Computed values

## Zn2SiO4 (I-42d), Li on Zn's site, in the growth that favours it most
r²SCAN with HSE06 band edges results
remark: further charges may be stable
formation energy E<sub>f</sub> of the defect with charge 0 for a Fermi level at the top of the valence band: 1.89 eV
formation energy E<sub>f</sub> of the defect with charge -1 for a Fermi level at the top of the valence band: 3.29 eV

## orthorhombic Sr<sub>3</sub>SiO (Pnma, orthorhombic), dysprosium atom occupying a strontium lattice site (DySr), Wyckoff 4c, x = 0.01, y = 0.25, z = 0.06, in the chemical potential limit that most favors the defect
r²SCAN+rVV10 with HSE06 band edges results
formation energy E<sub>f</sub> of the defect with charge +1 for a Fermi level at the top of the valence band: 0.07 eV
formation energy E<sub>f</sub> of the defect with charge 0 for a Fermi level at the top of the valence band: 0.77 eV